Calculated properties

anhydrous phase B-type Mg$_{14}$Ge$_5$O$_{24}$, neutral vacant Mg site (site 6 of 6), 86-atom host supercell by PBEsol+SOC -> net spin magnetization integrated over the cell 2 Bohr magnetons, max. atomic spin moment m$_s$ 0.383 Bohr magnetons, maximum absolute local orbital moment 0.005 Bohr magnetons
POF in P2$_1$, neutral vacant F site, 36-atom host supercell by LDA -> net spin magnetization integrated over the cell 1 Bohr magnetons, max. atomic spin moment m$_s$ 0.869 Bohr magnetons
In$_2$Ga$_4$PSb$_5$ in P3m1, neutral vacant P site, 48-atom host supercell by GGA-PBEsol (remark: doubtful: the moment doesn't fit the electron count, so bands are partly filled on this k-mesh) -> net spin magnetization integrated over the cell 0.544 Bohr magnetons, max. atomic spin moment m$_s$ 0.042 Bohr magnetons
cubic cesium hexachlororuthenate(IV) (Cs2RuCl6) in Fm-3m, Sr_{Cs} defect, 1 out of 8 by r2SCAN+rVV10 -> net spin magnetization integrated over the cell 7 Bohr magnetons